Computed values

| Compound | Symmetry | System | Method | Remark | Result |
|---|---|---|---|---|---|
| an O vacancy near the interface of SiO2 on the polar faces of 4H-SiC | - | 5.0 Å into the amorphous SiO2 from interface 1, the Si face, (0001), of 4H-SiC against SiO2, at a site bonded to 2 Si | DFT-HSE06 | one site in one model; one charge is only metastable; this method missed its lab check | transition level above valence band of 4H-SiC (+2/0) -0.02 eV; transition level below conduction band of 4H-SiC (+2/0) 3.16 eV; transition level above valence band of amorphous SiO2 (+2/0) 2.34 eV; transition level below conduction band of amorphous SiO2 (+2/0) 5.13 eV; transition level above valence band of 4H-SiC (+1/0) -0.62 eV; transition level below conduction band of 4H-SiC (+1/0) 3.76 eV |
| O_i in a melt-quenched a-InGaZnO$_{4}$ model, dT/dt = -270 K/ps during the quench | - | at a site where it rests at charge 0 as a peroxide ion, with O bonded to Ga at 2.10 Å, In at 2.19 Å, Ga at 2.28 Å, and O bonded to In at 2.22 Å, In at 2.24 Å, Fermi level at the conduction band minimum, against ½O2 | HISS | a learned potential made the glass; not checked against measurements, and a related check on crystals missed; a single hole may be bound too weakly; one site in one model; includes a lasting rearrangement of the glass | formation energy (charge -1) -0.34 eV |
| decomposition of adsorbed CH$_{2}$CH to adsorbed CH$_{2}$ and CH over the Mo/N-terminated (001) surface of β-Mo$_{2}$N | - | - | harmonic transition-state theory on optB88-vdW//rev-vdW-DF2 | the same calculation in rev-vdW-DF2 missed its lab check on barriers | log10 of the forward rate constant in s⁻¹ (200 °C) 4.9; log10 of the forward rate constant in s⁻¹ (300 °C) 6.3; log10 of the forward rate constant in s⁻¹ (400 °C) 7.3; log10 of the backward rate constant in s⁻¹ (300 °C, per site at unit coverages) 1.4 |
| gaseous MoHF3 | - | name: trifluorohydridomolybdenum | ωB97X-D3(BJ) | - | zero-point energy 0.353 eV; lowest harmonic wavenumber 167 cm-1; highest harmonic wavenumber 2068 cm-1 |
| am-HfO$_{2}$ with 6.7 F per nm² of surface | - | reaction Hf* + F* + Al(CH3)3(g) → Hf(CH3)* + AlF(CH3)2(g) at a top Hf atom (originally bonded to 5 F and 1 O), 1.19 nm^2 surface supercell | RPBE//r2SCAN+rVV10 | not checked against measurements; one patch of a glass that a learned potential made; the surface is metastable, as it has a lower form | reaction energy of the ligand's uptake 0.27 eV |
| Ga DB (As_2O back-bonded) near Al$_{2}$O$_{3}$/In$_{0.5}$Ga$_{0.5}$As(001) with cation termination | - | 0.5 Å into the In0.5Ga0.5As from interface 2, the lower cation-terminated (001) face of In0.5Ga0.5As against Al2O3, total charge 0, reaction: Ga• + HCl → Ga-Cl + H | RPBE | one path at one site in one model; the dangling bond's spin starts on another atom; the released atom ends up bonded, not free; not checked against measurements | forward barrier 0.10 eV |
| reaction Mo(Cp)* + O* → Mo(cyclo[CCHCHCHCH])* + OH* on Mo(110) | - | - | harmonic transition-state theory on RPBE//rev-vdW-DF2 | the barrier may be far too high, as the path may not begin at the reactant's lowest pose | log10 of the forward rate constant in s⁻¹ (200 °C, per site at unit coverages) -2.0; log10 of the forward rate constant in s⁻¹ (300 °C, per site at unit coverages) 0.7; log10 of the forward rate constant in s⁻¹ (400 °C, per site at unit coverages) 2.5; log10 of the backward rate constant in s⁻¹ (300 °C, per site at unit coverages) 7.8 |
| clean TiN(100) surface | - | N atom (bonded to 2 C and Si, and to Ti of the surface) of intact adsorbed trimethyl(pyrrolidino)silane, surface coverage 0.86 nm⁻² | PBEsol ΔSCF on r2SCAN+rVV10 geometries | not checked against measurements; the hole is probably overscreened in this small cell | core-level N 1s binding-energy shift (relative to N bonded to 2 C and Si in gaseous SiMe3(NC4H8), after adding the adsorbate-free surface's work function) -0.35 eV |
| HfZrO4 | P21 | In on Zr's site, an ordered alloy, with the pure elements as reservoirs | DFT-HSE06 | a hybrid suits this metal reservoir poorly; not checked against measurements | formation energy with Fermi level in mid gap 6.25 eV; most stable charge with Fermi level in mid gap -1 e; formation energy with Fermi level at valence band top (charge +1) 7.27 eV; formation energy with Fermi level at valence band top (charge -1) 9.12 eV |
| amorphous In-Ga-Zn oxide (In:Ga:Zn = 2:3:1) | - | O atom (bonded to 2 In and 2 Ga; 3.50 Å from the defect) at an O vacancy holding one H (charge +1; as H on metal; the missing O was bonded to 1 In and 2 Ga; nearest metals Ga at 1.8 Å, In at 2.2 Å, Ga at 2.9 Å, Ga at 3.4 Å and Ga at 3.6 Å) | DFT-r2SCAN | not checked against measurements; a learned potential made the glass; includes a lasting rearrangement of the glass; without the cell's charged background, about 0.2 eV higher per unit of positive charge; with the core hole its sign may differ | initial-state O 1s binding-energy shift (relative to its element's mean in the defect-free film) 0.47 eV; initial-state O 1s binding-energy shift (relative to the same atom without the defect) -0.17 eV |
| organosilicate glass (SiCOH) with one methyl group to three Si (modelled as Si30C10O55H30) | - | one HCl molecule, at one cell's bottleneck, centred 1.48 Å from the nearest atom of the undisturbed glass, closest contact H to H 1.78 Å | transition-state theory on r2SCAN+rVV10 | not checked against measurements; the glass is a bond-switching model; may hold only below about 10^5 Pa; the top is approximate, as no saddle converged; uncertain by an order of magnitude or more; a real film may be far more permeable | log10 of the permeability in mol/(m s Pa) (that cell's, dilute gas, 25 °C) -14.8 |
| intermediate in the insertion channel leading to Al(SiH$_{2}$F)F$_{2}$ in the gas-phase AlF$_{3}$ + SiH$_{2}$ reaction | - | singlet state, after bond formation but before bond cleavage | ωB97X-D3(BJ) | - | entropy at 298 K and 1 bar relative to the separated reactants -137.8 J/(mol K); total Hirshfeld charge on the first reactant's atoms -0.16 e |
| gas-phase dissociative ionization e⁻ + GaF3(NCMe) → GaF3⁺ + MeCN + 2 e⁻ | - | NCMe: acetonitrile | B2GP-PLYP-D3(BJ)//ωB97X-D3(BJ) | not checked against measurements | thermochemical threshold energy at 0 K 15.27 eV |
| Si(100)(2×1) with two F atoms per dimer (one on each Si) | - | etch step (*O)2(*SiF)SiF + HF(g) → (*O)(*SiF)SiF2 + *OH (HF breaking the Si-O back bond; O inserted in two of its back bonds), supercell cross-section 1.18 nm² | transition-state theory on RPBE//r2SCAN+rVV10 | r2SCAN+rVV10 missed its lab check on barriers | log10 of the rate of crossing the barrier in s⁻¹ (from the gas at 1 Torr, per free site, 25 °C) -12.7; log10 of the rate of crossing the barrier in s⁻¹ (from the gas at 1 Torr, per free site, 250 °C) -6.2; log10 of the rate of crossing the barrier in s⁻¹ (from the gas at 1 Torr, per free site, 600 °C) -2.7 |
| Al2O3 on Ga-terminated GaSb(001) | - | Al atom (bonded to 4 O at 1.71 to 1.81 Å; 1.9 Å into the amorphous Al2O3 from the interface) in a stack | DFT-HSE06 | one small model of the interface | intrinsic-atomic-orbital (IAO) charge of Al (ground state) 1.35 e |
| reaction Rh(acac)(CO)2* + H* → Rh(CO)2* + Hacac* on Rh(211) | - | Hacac: acetylacetone (enol), acac: acetylacetonate | rev-vdW-DF2 | this method puts whole depositions too far uphill | reaction energy (each species adsorbed separately) -0.04 eV |